First-principles data

Crystal, Space group, Method, V/N [Å^3/atom]
ordered LiIn0.5Ga0.5O2, I-4, HSE06 hybrid DFT, 11.8